Computed values

Crystal & Space group & System & Functional & Result \\
\hline
Cd4 O1 S3 & No. 31 & uniaxially strained by +3% along [100] & HSE06 & distance from O to its farthest first-shell neighbor 2.235 Å; mean strain normal to the load axis -1.141 % \\
In1 Mg1 Rb1 Te2 & No. 67 & - & HSE06 & average DOS within approximately ±0.2 eV of the Fermi level 0.067 states/eV per atom \\
Al8 Ga4 La2 Ni1 Pt1 & No. 139 & - & PET-OMat-S (machine-learned potential) & C44 54.57 GPa; Voigt-Reuss-Hill Poisson ratio ν_VRH 0.261; longitudinal sound speed in the polycrystalline material 5.121 km/s; transverse elastic wave velocity in the polycrystal 2.911 km/s; Debye characteristic temperature from elastic data 362.0 K \\
Al1 Co4 Sn1 Zr4 & No. 12 & - & r2SCAN & average distance from the Sn site to its 4 nearest neighbors 2.586 Å \\
Al1 Co1 Cu1 & No. 107 & - & revTPSS & average DOS within approximately ±0.2 eV of the Fermi level 0.459 states/eV per atom; mean Fermi velocity ⟨v_F⟩ 4.060 10⁵ m/s \\
Y2CdS4 & Fd-3m & on the lattice of Sc2CdS4 & r2SCAN & theoretical smallest valence-to-conduction band gap at the same k-point 1.401 eV \\
Ag1 Cu1 Se6 & No. 12 & (100) plane strained biaxially by -2% & r2SCAN+rVV10 & theoretical energy band gap 0.0 eV \\
Au2 C1 Co1 Mg1 & No. 123 & - & SevenNet-l3i5 (machine-learned potential) & Hill shear modulus 36.28 GPa; aggregate Young's modulus Y (VRH) 102.6 GPa; C11 268.4 GPa; C12 135.0 GPa; C13 150.2 GPa; C33 406.8 GPa \\
Cr1 Pb1 Pt6 & No. 123 & - & PBEsol & net spin moment 0.4 μB per atom \\
In1 Ni4 Pt1 & No. 187 & - & r2SCAN & net spin moment 0.2 μB per atom \\
TiPt3S3Te4Se & Cm & +2.4% biaxial strain in the (100) plane & rev-vdW-DF2 & theoretical energy band gap 0.0 eV \\
C1 Co1 Pd1 Y2 & No. 123 & (001) plane strained biaxially by +2% & PBEsol+SOC & theoretical energy band gap 0.0 eV \\